First-principles data

Within TM, Re at the Cu position in wurtz-stannite MgCu2SiS4 (1/8 substitution) is found to have a total spin moment ms of the cell of 2 μ_B.
Sb at the Fe position (15-fold site) in Fe5Si3 [P63/mcm] (1/20 substitution) was studied in LDA (remark: doubtful), where its total spin moment ms of the cell equals 24.62 μ_B.
Gd at the W position in wolframite nickel tungstate (1/4 substitution) was studied in PBEsol (remark: not the ground state; doubtful), where its total spin moment ms of the cell equals 2 μ_B and its largest single-site spin moment (m_max) equals 6.673 μ_B.
W substituting for Cd in Cu2CdSiS4 [Pmn21] (1 in 4) was studied in PBEsol, where its total spin moment ms of the cell equals 2 μ_B and its largest single-site spin moment (m_max) equals 0.827 μ_B.
Ba at the W position (5-fold site) in alpha-La2W2O9 (1/4 substitution) was studied in r²SCAN, where its total spin moment ms of the cell equals 4 μ_B and its largest single-site spin moment (m_max) equals 0.841 μ_B.
Neutral interstitial Cu in Na6OTe2 [P-3m1] (supercell of 27 atoms) was studied in LDA+U (remark: doubtful), where its total spin moment ms of the cell equals 0.009 μ_B and its largest single-site spin moment (m_max) equals 0.000 μ_B.
Within HLE16, As at the O position in AgNCO [P21/m] (1/8 substitution) is found to have a total spin moment ms of the cell of 1 μ_B and a largest single-site spin moment (m_max) of 0.396 μ_B.
Fe at the Ga position (site 2 of 2) in Ga2Al3BN6 [R3] (1/8 substitution) was studied in PBEsol+SOC, where its total spin moment ms of the cell equals 4.997 μ_B, its largest single-site spin moment (m_max) equals 3.676 μ_B and its maximum absolute site-resolved orbital moment m_orb equals 0.024 μ_B.
Within PBEsol, Al at the C position in silver tetracyanoborate [P-43m] (1/16 substitution) is found to have a total spin moment ms of the cell of 1 μ_B and a largest single-site spin moment (m_max) of 0.596 μ_B.
Within mTASK, Zn at the Al position in AlSCl [P21/m] (1/8 substitution) is found to have a total spin moment ms of the cell of 0.998 μ_B and a largest single-site spin moment (m_max) of 0.404 μ_B.
A neutral Ba-site vacancy in BaMnCO3F2 [P63/m] (supercell of 48 atoms) was studied in PBEsol, where its total spin moment ms of the cell equals 28 μ_B and its largest single-site spin moment (m_max) equals 3.825 μ_B.
A neutral Hf-site vacancy (site 2 of 2) in Hf2ZrVSe8 [P2/m] (supercell of 24 atoms) was studied in r2SCAN+D3(BJ) (remark: doubtful: the run may have ended in a false, metastable or unconverged electronic or spin state), where its total spin moment ms of the cell equals 2.245 μ_B.
Within TPSS, In at the Sn position (site 2 of 2) in SrCa3Sn4O12 [Pm] (1/8 substitution) is found to have a total spin moment ms of the cell of 1 μ_B and a largest single-site spin moment (m_max) of 0.134 μ_B.
Within PBEsol, Pb at the Cu position in copper cobalt tin selenide [I-42m] (1/8 substitution) (remark: doubtful) is found to have a total spin moment ms of the cell of 0.000 μ_B and a largest single-site spin moment (m_max) of 1.714 μ_B.
Within r²SCAN, a neutral O-site vacancy (next to 1 Fe and 1 Ta) in lead iron tantalate [Amm2] (supercell of 30 atoms) (remark: not the ground state; doubtful: the moment doesn't fit the electron count, so bands are partly filled on this k-mesh) is found to have a total spin moment ms of the cell of 12.85 μ_B and a largest single-site spin moment (m_max) of 3.772 μ_B.
Sc at the Ge position in germanium disulfide [P42/nmc] (1/8 substitution) was studied in LDA (remark: doubtful), where its total spin moment ms of the cell equals 0.314 μ_B and its largest single-site spin moment (m_max) equals 0.037 μ_B.
Within LDA, Cl at the Se position (site 2 of 2) in selenium monosulfide [P212121] (1/16 substitution) is found to have a total spin moment ms of the cell of 1 μ_B and a largest single-site spin moment (m_max) of 0.438 μ_B.
Within PBEsol+SOC, W substituting for Ta in Ba2AlTaO6 [Fm-3m] (1 in 4) is found to have a total spin moment ms of the cell of 0.968 μ_B, a largest single-site spin moment (m_max) of 0.625 μ_B and a maximum absolute site-resolved orbital moment m_orb of 0.476 μ_B.
A neutral Cr-site vacancy in Rb2CrH5 [P4/mmm] (supercell of 32 atoms) was studied in r2SCAN+rVV10 (remark: not the ground state), where its total spin moment ms of the cell equals 10 μ_B and its largest single-site spin moment (m_max) equals 2.807 μ_B.
D03 Fe3Ge was studied in MGGAC (remark: doubtful), where its total spin moment ms of the cell equals 29.76 μ_B.
Within r2SCAN+D3(BJ)-ATM, Na substituting for Mg in Mg2ZrO4 [I41/amd] (1 in 8) is found to have a total spin moment ms of the cell of 1 μ_B and a largest single-site spin moment (m_max) of 0.148 μ_B.
Within PBEsol, a neutral Zr-site vacancy in ZrVF6 [I4/mmm] (supercell of 32 atoms) (remark: doubtful: the moment doesn't fit the electron count, so bands are partly filled on this k-mesh) is found to have a total spin moment ms of the cell of 1.464 μ_B and a largest single-site spin moment (m_max) of 2.032 μ_B.
Sn2Ge2AsO7 [Cm] (far pair) was studied in PBEsol (remark: doubtful: the moment doesn't fit the electron count, so bands are partly filled on this k-mesh), where its total spin moment ms of the cell equals 1.898 μ_B and its largest single-site spin moment (m_max) equals 0.428 μ_B.
Within r²SCAN, P at the O position (5-fold site) in magnesium metavanadate [C2/m] (1/36 substitution) is found to have a total spin moment ms of the cell of 1 μ_B and a largest single-site spin moment (m_max) of 0.833 μ_B.
Within LDA, a neutral As vacancy in Rb2AsP2 [Fmmm] (30-atom cell) (remark: doubtful: the moment doesn't fit the electron count, so bands are partly filled on this k-mesh) is found to have a total spin moment ms of the cell of 0.558 μ_B and a largest single-site spin moment (m_max) of 0.059 μ_B.
Ni substituting for Al (site 1 of 2) in Ga3AlP4 [P3m1] (1 in 6) was studied in r2SCAN+rVV10 (remark: doubtful: the moment doesn't fit the electron count, so bands are partly filled on this k-mesh), where its total spin moment ms of the cell equals 2.75 μ_B and its largest single-site spin moment (m_max) equals 1.247 μ_B.
A neutral Rh-on-Co antisite defect in TaMoRh3Co3 [P-6m2] (supercell of 24 atoms) was studied in HSE06 (remark: doubtful), where its total spin moment ms of the cell equals 13.79 μ_B.
Within PBEsol, N at the O position (4-fold site) in SrPuO4 [R-3m] (1/16 substitution) is found to have a total spin moment ms of the cell of 7 μ_B and a largest single-site spin moment (m_max) of 1.965 μ_B.
Ti at the Sc position (site 1 of 2) in ScGaO3 [R3] (1/8 substitution) was studied in BEEF-vdW, where its total spin moment ms of the cell equals 0.999 μ_B and its largest single-site spin moment (m_max) equals 0.722 μ_B.
A neutral Ga-on-Ti antisite in TiGaF5 [C2/c] (28-atom cell) was studied in PBEsol, where its total spin moment ms of the cell equals 1 μ_B and its largest single-site spin moment (m_max) equals 0.214 μ_B.
Within r²SCAN, Li at the Mg position in MgCeNi4 [F-43m] (1/8 substitution) (remark: doubtful: the moment doesn't fit the electron count, so bands are partly filled on this k-mesh) is found to have a total spin moment ms of the cell of 1.186 μ_B and a largest single-site spin moment (m_max) of 0.136 μ_B.
Within r²SCAN, Ba at the Cs position in cesium hydride [P-6m2] (1/18 substitution) (remark: doubtful) is found to have a total spin moment ms of the cell of 0.486 μ_B and a largest single-site spin moment (m_max) of 0.014 μ_B.